Relaxed structures from a DFT study of interstitial Ni at the Si core of the Frank partial of vacancy type in SiC (P63mc)

They can include metastable forms and reference structures, such as a clean host or a free molecule. Learned potentials proposed many of the starting structures, and made any amorphous part.

The defect in the dipole's cell (C360NiSi360, charge +2), relaxed in r2SCAN:
721
Lattice="15.9459 -19.0004 0.0069 16.0182 19.0004 0.1043 0 0 12.3107" pbc="T T T"
Si 21.26 -10.885 0.049
C 15.929 -9.08 0.035
Si 14.172 -8.37 0.028
Si 19.466 -8.438 0.049
C 14.189 -6.493 0.05
C 21.249 -8.992 0.056
Si 24.791 -8.045 0.072
C 19.474 -6.55 0.067
C 24.793 -6.163 0.071
Si 15.973 -5.934 0.063
Si 21.225 -5.872 0.068
C 16.022 -4.063 0.092
C 21.24 -4.008 0.081
C 10.706 -3.709 0.066
Si 17.781 -3.442 0.091
Si 12.545 -3.338 0.095
C 17.857 -1.567 0.113
Si 16.115 -0.936 0.133
Si 21.275 -0.927 0.079
C 21.164 0.908 0.144
Si 19.457 1.559 0.137
C 8.985 2.863 0.12
C 14.28 3.41 0.148
C 19.465 3.429 0.121
Si 10.728 3.744 0.149
Si 21.218 4.007 0.112
Si 16.014 4.059 0.132
C 10.683 5.604 0.114
Si 7.114 5.745 0.069
C 16.001 5.932 0.112
C 21.261 5.861 0.1
Si 12.451 6.372 0.114
Si 17.758 6.576 0.103
C 7.122 7.655 0.069
C 12.462 8.253 0.097
C 17.762 8.466 0.089
Si 10.654 8.676 0.09
Si 15.986 9.076 0.091
C 10.657 10.564 0.074
C 12.688 -1.512 0.171
Si 10.977 -0.871 0.226
C 16.102 0.93 0.153
Si 14.371 1.55 0.184
C 11.041 0.918 0.283
Si 9.221 1.023 0.394
Ni 26.216 -1.106 0.688
Si 6.359 0.23 1.229
C 7.997 -3.319 1.412
Si 4.462 -2.306 1.431
C 4.495 -0.357 1.359
C 16.783 -16.755 1.491
C 18.614 -14.201 1.53
C 13.217 -14.057 1.522
Si 15.026 -13.496 1.529
C 9.722 -11.107 1.531
Si 13.279 -10.827 1.546
C 7.941 -8.387 1.511
Si 11.508 -8.149 1.546
C 6.162 -5.674 1.486
Si 7.968 -5.223 1.47
C 2.631 -2.903 1.463
Si 23.944 -0.959 1.55
Si 0.812 0.323 1.452
C 6.348 2.285 1.485
Si 2.67 2.879 1.483
Si 20.405 -13.518 1.554
C 15.032 -11.58 1.551
C 20.397 -11.588 1.579
Si 18.603 -10.998 1.567
C 18.593 -9.099 1.583
C 13.259 -8.937 1.56
C 23.921 -8.745 1.607
Si 16.823 -8.461 1.579
Si 22.117 -8.3 1.598
C 16.837 -6.572 1.6
C 22.124 -6.419 1.607
C 11.514 -6.269 1.56
Si 18.6 -5.942 1.607
Si 13.333 -5.835 1.591
Si 23.873 -5.69 1.608
C 18.636 -4.067 1.627
C 13.393 -3.986 1.631
C 23.863 -3.827 1.608
Si 15.175 -3.42 1.636
Si 20.381 -3.414 1.624
Si 9.815 -3.012 1.608
Si 25.536 -2.991 1.641
C 29.132 -2.954 1.606
C 20.462 -1.551 1.641
C 30.907 -0.314 1.583
Si 27.397 0.52 1.628
C 23.823 0.845 1.597
Si 22.033 1.483 1.648
C 27.315 2.478 1.618
Si 29.187 3.013 1.613
Si 8.036 3.306 1.634
C 22.072 3.335 1.64
Si 23.856 3.792 1.609
C 8.025 5.218 1.62
C 23.917 5.637 1.619
C 18.629 5.937 1.644
Si 25.74 5.998 1.623
Si 9.772 6.095 1.646
Si 15.117 6.536 1.65
Si 20.399 6.521 1.634
C 9.791 7.981 1.631
Si 7.977 8.371 1.61
C 15.118 8.422 1.633
C 20.41 8.398 1.624
Si 23.987 8.727 1.622
Si 13.324 8.936 1.633
Si 18.648 9.081 1.625
C 13.316 10.839 1.617
C 18.638 10.978 1.613
Si 11.508 11.288 1.612
Si 22.199 11.418 1.61
Si 16.856 11.63 1.613
C 11.494 13.215 1.605
C 16.842 13.553 1.6
Si 13.229 14.065 1.605
Si 18.641 14.172 1.59
Si 14.996 16.742 1.587
C 15.271 -1.555 1.676
Si 13.543 -0.916 1.708
Si 18.7 -0.938 1.656
C 13.562 0.926 1.739
C 18.647 0.926 1.679
Si 16.921 1.564 1.691
C 11.672 3.32 1.7
C 16.876 3.44 1.672
Si 13.4 3.989 1.686
Si 18.615 4.064 1.658
C 13.365 5.841 1.657
C 9.947 -1.18 1.795
Si 11.822 1.506 1.798
C 8.762 -0.07 2.044
C 7.282 -0.562 2.615
Si 7.181 -2.511 2.907
Si 3.576 0.306 2.933
C 14.047 -16.696 3.04
Si 15.886 -16.093 3.038
Si 8.842 -7.848 3.049
C 8.829 -5.951 3.026
Si 5.312 -4.946 3.018
C 5.346 -3.003 2.98
C 1.727 -0.326 2.979
C 3.587 2.237 3.012
Si 5.406 2.908 3.034
C 15.91 -14.175 3.063
Si 17.713 -13.555 3.073
Si 12.374 -13.302 3.065
C 17.712 -11.638 3.1
C 12.376 -11.393 3.081
Si 15.937 -10.973 3.094
Si 21.261 -10.885 3.124
Si 10.631 -10.57 3.071
C 15.929 -9.079 3.112
C 21.249 -8.992 3.13
C 10.594 -8.682 3.079
Si 14.172 -8.371 3.106
Si 19.467 -8.437 3.126
Si 24.793 -8.044 3.146
C 14.19 -6.493 3.128
C 19.477 -6.548 3.143
C 24.797 -6.163 3.145
Si 15.975 -5.933 3.141
Si 21.228 -5.87 3.149
Si 10.657 -5.573 3.099
C 10.705 -3.71 3.143
Si 28.191 -2.35 3.142
Si 30.034 0.359 3.144
C 5.38 4.872 3.085
Si 7.114 5.745 3.147
C 7.122 7.655 3.146
Si 19.535 11.588 3.149
C 14.151 13.485 3.145
C 19.527 13.507 3.132
Si 15.935 14.18 3.138
C 15.913 16.112 3.126
Si 17.739 16.748 3.107
Si 26.523 -5.29 3.157
C 16.025 -4.062 3.17
C 21.247 -4.003 3.16
Si 17.785 -3.44 3.172
Si 12.544 -3.338 3.174
Si 22.979 -3.332 3.167
C 26.503 -3.335 3.162
C 17.865 -1.565 3.201
C 12.686 -1.513 3.25
C 23.124 -1.465 3.163
Si 16.121 -0.936 3.217
Si 21.319 -0.927 3.183
C 28.166 -0.274 3.155
C 16.118 0.929 3.244
C 21.212 0.908 3.193
Si 19.489 1.556 3.206
C 8.984 2.863 3.198
C 24.677 3.136 3.182
Si 26.522 3.321 3.167
C 14.285 3.409 3.228
C 19.474 3.425 3.193
Si 10.727 3.744 3.227
Si 21.224 4.002 3.175
Si 16.019 4.057 3.212
C 26.593 5.236 3.161
C 10.683 5.604 3.192
C 16.002 5.93 3.191
C 21.264 5.856 3.168
Si 23.061 6.336 3.158
Si 12.45 6.372 3.192
Si 17.76 6.574 3.182
C 23.07 8.205 3.16
C 12.462 8.253 3.175
C 17.763 8.465 3.167
Si 10.654 8.677 3.168
Si 21.314 8.962 3.16
Si 15.986 9.076 3.169
C 10.658 10.564 3.152
C 21.3 10.849 3.15
C 15.972 10.979 3.155
Si 14.175 11.542 3.155
Si 10.976 -0.871 3.304
Si 14.379 1.549 3.269
C 11.039 0.917 3.362
Si 24.287 1.369 3.353
Si 9.219 1.022 3.473
Si 6.358 0.23 4.307
C 4.494 -0.357 4.438
Si 7.968 -5.223 4.547
C 7.996 -3.319 4.49
C 2.631 -2.902 4.542
Si 4.461 -2.305 4.51
Si 0.816 0.324 4.536
C 16.788 -16.754 4.569
C 18.616 -14.2 4.608
C 13.228 -14.044 4.6
Si 15.032 -13.488 4.607
Si 20.406 -13.517 4.631
C 15.035 -11.574 4.63
C 9.725 -11.102 4.609
Si 18.604 -10.997 4.644
Si 13.279 -10.828 4.624
C 13.259 -8.938 4.639
C 7.941 -8.386 4.588
Si 11.508 -8.15 4.623
C 11.514 -6.269 4.638
C 6.162 -5.673 4.563
C 25.351 0.412 4.59
C 6.347 2.285 4.563
Si 2.671 2.88 4.561
C 20.397 -11.587 4.655
C 18.594 -9.097 4.66
C 23.921 -8.745 4.684
Si 16.824 -8.46 4.656
Si 22.113 -8.309 4.676
C 16.84 -6.57 4.677
C 22.115 -6.438 4.686
Si 18.604 -5.94 4.684
Si 13.333 -5.835 4.668
Si 23.863 -5.725 4.692
C 18.644 -4.064 4.705
C 13.393 -3.986 4.708
C 23.849 -3.904 4.692
Si 15.175 -3.421 4.714
Si 20.39 -3.406 4.706
Si 9.814 -3.012 4.686
Si 25.501 -2.999 4.699
C 29.125 -2.942 4.68
C 20.488 -1.54 4.731
Si 24.232 -1.136 4.661
Si 18.723 -0.937 4.739
C 30.931 -0.311 4.671
Si 27.277 0.52 4.654
Si 22.154 1.547 4.658
C 27.374 2.511 4.687
Si 29.203 3.03 4.69
Si 8.035 3.306 4.711
C 22.067 3.386 4.718
Si 23.844 3.838 4.694
Si 18.63 4.06 4.737
C 8.025 5.218 4.698
C 23.92 5.665 4.709
C 13.365 5.84 4.734
C 18.634 5.933 4.722
Si 25.742 6.007 4.698
Si 9.771 6.095 4.723
Si 15.117 6.535 4.727
Si 20.405 6.513 4.712
C 9.792 7.981 4.708
Si 7.977 8.371 4.687
C 15.118 8.422 4.711
C 20.412 8.393 4.701
Si 23.987 8.729 4.7
Si 13.324 8.935 4.711
Si 18.649 9.079 4.703
C 13.317 10.838 4.695
C 18.639 10.977 4.69
Si 11.51 11.288 4.691
Si 22.198 11.419 4.687
Si 16.857 11.63 4.691
C 11.499 13.21 4.685
C 16.842 13.553 4.678
Si 13.226 14.075 4.683
Si 18.641 14.173 4.668
Si 14.993 16.747 4.667
C 15.27 -1.557 4.753
Si 13.542 -0.917 4.786
C 13.562 0.924 4.817
C 18.711 0.929 4.771
Si 16.957 1.563 4.777
C 11.673 3.32 4.777
C 16.89 3.438 4.751
Si 13.401 3.989 4.763
C 9.945 -1.18 4.872
Si 11.822 1.506 4.875
C 8.76 -0.071 5.121
C 7.281 -0.562 5.693
Si 7.181 -2.511 5.985
Si 3.575 0.306 6.013
C 14.048 -16.695 6.117
Si 15.885 -16.096 6.115
C 15.912 -14.174 6.14
Si 12.377 -13.307 6.143
Si 8.842 -7.846 6.127
C 8.829 -5.95 6.104
Si 5.312 -4.946 6.096
C 5.346 -3.003 6.058
C 1.729 -0.326 6.062
Si 24.78 1.242 6.139
C 3.587 2.237 6.091
Si 5.406 2.908 6.112
Si 17.714 -13.555 6.151
C 17.713 -11.638 6.177
C 12.37 -11.397 6.159
Si 15.939 -10.97 6.172
Si 21.26 -10.887 6.203
Si 10.63 -10.568 6.15
C 15.931 -9.077 6.189
C 21.248 -8.997 6.209
C 10.594 -8.681 6.157
Si 14.173 -8.37 6.183
Si 19.468 -8.437 6.204
Si 24.796 -8.049 6.227
C 14.191 -6.493 6.205
C 19.478 -6.546 6.221
C 24.801 -6.175 6.227
Si 15.976 -5.933 6.218
Si 21.231 -5.869 6.226
Si 10.657 -5.573 6.176
Si 26.523 -5.282 6.231
C 16.026 -4.062 6.247
C 21.255 -3.997 6.238
C 10.705 -3.71 6.221
Si 17.787 -3.439 6.247
Si 22.994 -3.329 6.227
C 26.502 -3.342 6.229
Si 28.177 -2.348 6.217
C 23.179 -1.417 6.213
C 28.104 -0.277 6.199
Si 29.998 0.353 6.206
C 24.645 3.044 6.222
Si 26.569 3.319 6.233
C 5.38 4.872 6.163
C 26.577 5.228 6.239
Si 7.114 5.745 6.225
Si 23.06 6.348 6.243
C 7.123 7.654 6.223
C 23.069 8.213 6.24
C 17.763 8.465 6.244
Si 10.656 8.675 6.246
Si 21.313 8.965 6.238
Si 15.986 9.076 6.246
C 10.66 10.56 6.23
C 21.3 10.851 6.228
C 15.972 10.98 6.232
Si 14.174 11.545 6.232
Si 19.535 11.589 6.226
C 14.149 13.489 6.222
C 19.527 13.508 6.21
Si 15.933 14.182 6.216
C 15.91 16.113 6.205
Si 17.737 16.749 6.186
Si 12.543 -3.338 6.25
C 17.868 -1.565 6.272
C 12.684 -1.513 6.326
Si 16.124 -0.938 6.29
Si 21.382 -0.909 6.257
C 16.124 0.927 6.312
C 21.409 0.934 6.301
Si 14.384 1.549 6.341
Si 19.588 1.564 6.295
C 8.983 2.864 6.275
C 14.287 3.409 6.304
C 19.49 3.426 6.277
Si 10.727 3.744 6.304
Si 21.235 4 6.27
Si 16.022 4.057 6.287
C 10.683 5.604 6.269
C 16.003 5.93 6.267
C 21.268 5.857 6.255
Si 12.451 6.371 6.269
Si 17.76 6.574 6.258
C 12.463 8.251 6.252
Si 10.974 -0.871 6.381
C 11.037 0.917 6.438
Si 9.218 1.023 6.55
Si 6.358 0.23 7.386
C 4.495 -0.357 7.517
C 16.784 -16.755 7.648
C 6.162 -5.673 7.641
Si 7.968 -5.223 7.625
C 7.996 -3.319 7.568
C 2.631 -2.903 7.619
Si 4.461 -2.306 7.587
Si 0.803 0.323 7.612
C 6.347 2.285 7.641
Si 2.669 2.878 7.639
C 18.615 -14.201 7.686
C 13.229 -14.043 7.677
Si 15.032 -13.488 7.683
Si 20.405 -13.519 7.71
C 15.036 -11.573 7.706
C 20.397 -11.589 7.734
C 9.723 -11.102 7.686
Si 18.604 -10.998 7.722
Si 13.28 -10.827 7.702
C 18.594 -9.097 7.738
C 13.259 -8.937 7.714
Si 16.825 -8.459 7.734
C 7.941 -8.383 7.666
Si 11.508 -8.149 7.701
C 11.514 -6.269 7.715
Si 13.333 -5.835 7.745
Si 24.235 -1.126 7.746
C 30.903 -0.31 7.744
C 25.339 0.425 7.683
Si 27.258 0.515 7.735
Si 18.641 14.172 7.746
Si 14.983 16.749 7.743
C 23.92 -8.749 7.763
Si 22.113 -8.31 7.753
C 16.84 -6.569 7.755
C 22.115 -6.438 7.763
Si 18.604 -5.938 7.762
Si 23.862 -5.721 7.764
C 18.645 -4.062 7.78
C 13.392 -3.986 7.785
C 23.846 -3.894 7.765
Si 15.174 -3.421 7.79
Si 20.392 -3.4 7.777
Si 9.814 -3.012 7.763
Si 25.503 -2.992 7.765
C 29.115 -2.938 7.759
C 15.267 -1.557 7.825
C 20.498 -1.531 7.788
Si 18.729 -0.936 7.804
C 18.723 0.93 7.823
Si 16.963 1.564 7.836
C 27.372 2.514 7.765
Si 29.2 3.029 7.765
Si 8.035 3.306 7.789
C 16.888 3.438 7.825
C 22.075 3.366 7.822
Si 23.852 3.805 7.786
Si 13.401 3.989 7.838
Si 18.627 4.06 7.814
C 8.024 5.218 7.776
C 23.923 5.644 7.767
C 13.365 5.84 7.811
C 18.632 5.934 7.797
Si 25.741 6.007 7.785
Si 9.772 6.094 7.801
Si 15.117 6.535 7.803
Si 20.4 6.52 7.788
C 9.792 7.98 7.786
Si 7.977 8.37 7.765
C 15.118 8.422 7.788
C 20.41 8.398 7.777
Si 23.987 8.734 7.777
Si 13.324 8.935 7.787
Si 18.648 9.081 7.78
C 13.316 10.838 7.772
C 18.638 10.978 7.768
Si 11.509 11.289 7.768
Si 22.198 11.42 7.765
Si 16.856 11.631 7.768
C 11.496 13.21 7.763
C 16.841 13.553 7.756
Si 13.221 14.077 7.759
Si 13.54 -0.917 7.86
C 13.56 0.924 7.888
Si 11.821 1.506 7.95
C 11.672 3.32 7.853
C 9.945 -1.18 7.95
Si 22.181 1.526 7.961
C 8.76 -0.071 8.199
C 7.281 -0.562 8.77
C 5.346 -3.003 9.135
Si 7.181 -2.511 9.063
C 1.722 -0.327 9.137
Si 3.573 0.305 9.089
Si 24.454 1.28 9.112
C 14.04 -16.696 9.196
Si 15.879 -16.097 9.192
C 15.909 -14.176 9.218
Si 17.712 -13.556 9.228
Si 12.378 -13.298 9.22
C 12.377 -11.39 9.238
Si 15.938 -10.972 9.25
Si 10.632 -10.569 9.229
C 10.595 -8.681 9.234
Si 8.843 -7.847 9.206
C 8.829 -5.95 9.182
Si 5.313 -4.946 9.173
C 3.585 2.237 9.169
Si 5.405 2.908 9.19
C 5.379 4.871 9.241
C 17.712 -11.639 9.254
Si 21.26 -10.887 9.281
C 15.93 -9.078 9.267
C 21.247 -8.997 9.287
Si 14.172 -8.371 9.26
Si 19.467 -8.437 9.282
Si 24.795 -8.049 9.303
C 14.19 -6.493 9.282
C 19.476 -6.547 9.299
C 24.798 -6.174 9.302
Si 15.975 -5.933 9.296
Si 21.228 -5.869 9.301
Si 10.657 -5.573 9.254
Si 26.518 -5.28 9.305
C 16.024 -4.062 9.323
C 21.247 -3.998 9.312
C 10.705 -3.71 9.298
Si 17.784 -3.44 9.321
Si 12.544 -3.338 9.328
Si 22.981 -3.322 9.298
C 26.494 -3.339 9.305
Si 28.164 -2.346 9.293
C 17.86 -1.565 9.335
C 23.148 -1.413 9.285
Si 21.339 -0.913 9.343
C 28.067 -0.276 9.286
Si 29.976 0.356 9.283
C 24.69 3.097 9.295
Si 26.537 3.332 9.306
Si 21.216 4.015 9.348
C 26.595 5.245 9.315
C 10.683 5.604 9.347
Si 7.114 5.745 9.303
C 16.002 5.93 9.343
C 21.261 5.867 9.327
Si 23.058 6.345 9.31
Si 12.451 6.372 9.346
Si 17.759 6.575 9.335
C 7.122 7.654 9.302
C 23.069 8.212 9.312
C 12.463 8.251 9.33
C 17.763 8.465 9.321
Si 10.655 8.675 9.323
Si 21.313 8.964 9.315
Si 15.986 9.076 9.323
C 10.659 10.561 9.308
C 21.3 10.85 9.305
C 15.972 10.979 9.31
Si 14.174 11.543 9.307
Si 19.535 11.588 9.304
C 14.149 13.487 9.297
C 19.527 13.507 9.287
Si 15.933 14.181 9.292
C 15.908 16.113 9.279
Si 17.736 16.748 9.261
C 12.686 -1.513 9.403
Si 16.118 -0.936 9.359
C 16.119 0.929 9.375
C 21.247 0.918 9.431
Si 14.38 1.55 9.411
Si 19.511 1.558 9.387
C 8.984 2.863 9.353
C 14.284 3.409 9.379
C 19.472 3.428 9.356
Si 10.727 3.744 9.381
Si 16.019 4.058 9.362
Si 10.975 -0.871 9.458
C 11.038 0.917 9.515
Si 9.219 1.023 9.627
Si 6.358 0.23 10.462
C 7.997 -3.318 10.645
C 4.494 -0.358 10.593
C 16.78 -16.756 10.725
C 7.94 -8.387 10.744
C 6.163 -5.673 10.719
Si 7.968 -5.223 10.703
C 2.63 -2.903 10.696
Si 4.461 -2.306 10.664
Si 0.804 0.324 10.687
C 6.347 2.285 10.719
Si 2.668 2.878 10.717
C 18.613 -14.202 10.763
C 13.225 -14.047 10.755
Si 15.027 -13.491 10.76
Si 20.404 -13.518 10.788
C 15.035 -11.576 10.784
C 20.397 -11.588 10.812
C 9.726 -11.101 10.765
Si 18.603 -10.998 10.8
Si 13.28 -10.826 10.78
C 18.593 -9.098 10.816
C 13.259 -8.936 10.794
C 23.92 -8.746 10.841
Si 16.823 -8.461 10.812
Si 22.112 -8.309 10.83
Si 11.508 -8.149 10.779
C 16.837 -6.572 10.833
C 22.113 -6.438 10.839
C 11.514 -6.269 10.793
Si 18.6 -5.942 10.839
Si 13.333 -5.835 10.823
Si 23.858 -5.722 10.835
C 23.838 -3.899 10.836
Si 9.815 -3.012 10.841
Si 25.48 -2.986 10.827
C 29.123 -2.95 10.824
Si 24.186 -1.114 10.826
C 30.896 -0.314 10.816
C 25.213 0.461 10.764
Si 27.165 0.556 10.787
C 27.354 2.517 10.836
Si 29.184 3.024 10.838
Si 23.847 3.834 10.827
C 23.918 5.665 10.838
Si 7.977 8.371 10.843
C 13.315 10.84 10.85
C 18.638 10.977 10.845
Si 11.507 11.288 10.845
Si 22.198 11.419 10.843
Si 16.856 11.63 10.845
C 11.493 13.216 10.841
C 16.841 13.553 10.832
Si 13.225 14.067 10.832
Si 18.641 14.172 10.823
Si 14.988 16.744 10.816
C 18.634 -4.069 10.858
C 13.393 -3.986 10.862
Si 15.175 -3.42 10.867
Si 20.377 -3.413 10.853
C 15.27 -1.555 10.902
C 20.447 -1.554 10.854
Si 13.542 -0.916 10.937
Si 18.694 -0.937 10.877
C 18.651 0.928 10.905
Si 16.924 1.565 10.917
Si 8.035 3.306 10.867
C 11.672 3.321 10.931
C 16.877 3.441 10.904
C 22.056 3.395 10.881
Si 13.4 3.989 10.916
Si 18.617 4.065 10.892
C 8.025 5.218 10.854
C 13.365 5.841 10.889
C 18.629 5.937 10.876
Si 25.744 6.006 10.858
Si 9.772 6.094 10.879
Si 15.116 6.536 10.881
Si 20.4 6.519 10.868
C 9.792 7.98 10.864
C 15.118 8.422 10.865
C 20.411 8.397 10.857
Si 23.988 8.727 10.855
Si 13.324 8.936 10.865
Si 18.648 9.081 10.858
C 9.947 -1.18 11.028
C 13.561 0.926 10.964
Si 11.822 1.506 11.027
Si 22.08 1.552 10.993
C 8.762 -0.07 11.277
C 7.282 -0.562 11.848
Si 7.181 -2.511 12.14
Si 24.238 1.375 12.106
C 5.346 -3.003 12.212
C 1.725 -0.327 12.211
Si 3.575 0.305 12.165
C 3.586 2.237 12.245
C 14.028 -16.707 12.273
Si 15.879 -16.1 12.27
C 15.906 -14.18 12.296
Si 17.711 -13.558 12.306
Si 12.371 -13.304 12.296
C 17.711 -11.64 12.333
C 12.376 -11.394 12.315
Si 15.936 -10.974 12.328
Si 10.631 -10.571 12.307
C 10.595 -8.682 12.313
Si 8.842 -7.848 12.283
C 8.829 -5.951 12.26
Si 10.657 -5.573 12.332
Si 5.313 -4.947 12.251
C 23.053 -1.463 12.316
C 28.051 -0.283 12.326
Si 5.406 2.908 12.267
C 24.67 3.13 12.345
C 5.38 4.871 12.319
Si 17.738 16.747 12.338
Si 26.513 -5.296 12.384
Si 22.965 -3.326 12.361
C 26.492 -3.329 12.372
Si 28.21 -2.408 12.371
Si 30.003 0.351 12.359
Si 26.51 3.312 12.369
C 26.591 5.231 12.397
Si 23.06 6.336 12.392
C 23.07 8.206 12.393
Si 21.314 8.963 12.394
C 21.3 10.85 12.383
C 15.972 10.979 12.388
Si 14.174 11.543 12.386
Si 19.535 11.588 12.382
C 14.149 13.486 12.375
C 19.527 13.507 12.365
Si 15.935 14.18 12.369
C 15.91 16.112 12.355
